HSE06+D3(BJ)//r2SCAN+rVV10 run on 4-atom Ti cluster on the clean buckled-dimer Si(100)-p(2×2) surface, lowest total energy among the structures sampled, no cluster-surface reaction (remark: the same calculation in r2SCAN+rVV10 missed its lab check; may include a change of the surface itself; an atom lies within the surface; a much lower form may have been missed; the program warned about an electronic state; the flat form isn't level) finished: Eb/n relative to isolated adatoms (positive = attractive) = 0.19 eV, Eb = (E_slab + n E_atom − E_cluster/slab)/n = 4.72 eV
DFT-PBEsol run on adsorbed copper cluster of 5 atoms on clean TiN(100), lowest total energy among the structures sampled, no cluster-surface reaction (remark: the same calculation in r2SCAN+rVV10 missed its lab check) finished: Eb/n relative to isolated adatoms (positive = attractive) = 1.07 eV, detachment energy of one atom to an isolated adatom = 1.76 eV, energy per atom relative to the bulk metal = 1.09 eV, Eb = (E_slab + n E_atom − E_cluster/slab)/n = 2.99 eV, dissociation energy into adsorbed 3-atom and 2-atom clusters = 2.00 eV
DFT-PBEsol run on Ag cluster with 4 atoms on Ti(0001), lowest total energy among the structures sampled, no cluster-surface reaction (remark: the same calculation in r2SCAN+rVV10 missed its lab check; a larger cell may hold a lower, longer shape; the program warned about an electronic state; the slab's magnetism may be an artefact) finished: Eb/n relative to isolated adatoms (positive = attractive) = 0.08 eV, detachment energy of one atom to an isolated adatom = 0.11 eV, energy per atom relative to the bulk metal = -0.28 eV, Eb = (E_slab + n E_atom − E_cluster/slab)/n = 3.37 eV, dissociation energy into adsorbed 2-atom and 2-atom clusters = 0.16 eV
r2SCAN+rVV10 run on adsorbed copper cluster of 4 atoms on clean GaN(10-10), lowest total energy among the structures sampled, no cluster-surface reaction (remark: this method missed its lab check; the flat form isn't level) finished: Eb/n relative to isolated adatoms (positive = attractive) = 0.60 eV, detachment energy of one atom to an isolated adatom = 0.71 eV, energy per atom relative to the bulk metal = 1.00 eV, Eb = (E_slab + n E_atom − E_cluster/slab)/n = 3.13 eV, dissociation energy into adsorbed 2-atom and 2-atom clusters = 1.01 eV